DFT results

crystal, symmetry, method, remark, highest-frequency Γ mode without LO–TO splitting [cm⁻¹]
monoclinic Hf₂SnSSe₅, Cm, vdW-DF2, without LO-TO splitting, 290